Within DFT-PBEsol, niobium at the tungsten position (Nb(W)) in a sheet of WCu2P2Cl2 (1 out of 4) is found to have a total spin magnetic moment of the cell of 1 μB and a largest single-site spin moment (m_max) of 0.145 μB. Within rev-vdW-DF2, neutral copper at an interstitial site (Cu(i)) in zinc silicate-II (28-atom cell, μ_i = μ_i(pure element)) (remark: doubtful: it includes the strain energy of another functional's geometry) is found to have an energy of formation of 3.60 eV. Within PET-OMat-S (machine-learned potential), neutral antisite nickel on the germanium sublattice (Ni(Ge)) in Ni2GeSi (P21/m) (32-atom cell, μ_i = μ_i(pure element)) is found to have an energy of formation of 0.99 eV. Within PET-OMat-S+D3(BJ) (machine-learned potential), gallium selenide (Cm) is found to have a max. Γ phonon freq. (computed cell) of 299.7 1/cm.